vertically stacked bilayer of SnSSe over ZrSe2 (SnSSe ordered S-Sn-Se from below) in AbC CbA stacking, site letters run upward, cations lowercase and anions uppercase, layers constrained to equal in-plane lattice constants | HSE06-D3(BJ) on r2SCAN+rVV10 geometries (remark: not checked against measurements; sensitive to the layer spacing, which this method didn't relax) | E − E(AbC AcB): 128.25 meV per unit cell